With G0W0@r2SCAN, we obtain for LiBePO4 (lithium beryllium phosphate) (space group I-4, #82) a calculated excess of the least direct gap over the band gap by G0W0, before the exciton of 0.56 eV.

With PBEsol+DMFT at 600 K, we obtain for FeCl2 (space group C2/m) a magnetic ions' share of the states at the poorer edge of that gap of 95 %.

Calculations on LaNb3O6 (space group Cm, #8) with DFT-r2SCAN yield a net moment of 0.00 μB per atom.

With DFT-r2SCAN, we obtain for Li2CoOS (space group Pmc21) a largest atomic moment of 2.26 μB, a magnetisation of 0.00 T and a lead of parallel spins over the best other order of -60.2 meV per magnetic atom.